As6 Ga7 Sb1 in R3m, No. 160, +3% biaxial strain in the (0001) plane
functional: PET-OMat-S (machine-learned potential)
energy relative to the unstrained cell: 16.93 meV/atom
mean in-plane stress, positive in tension: 3.452 GPa

ordered WS$_{1.5}$Se$_{0.5}$ in R3m, No. 160, -3.6% biaxial strain in the (0001) plane, other dimensions held
functional: PET-MAD-S 1.6+D3(BJ) (machine-learned potential)
energy relative to the unstrained cell: 46.60 meV/atom
mean in-plane stress, positive in tension: -11.70 GPa